{"compound": "YSc2Pd3", "space_group": "P4/mmm", "method": "PET-OMAD-S (machine-learned potential)", "volume [Å³ per atom]": 18.5}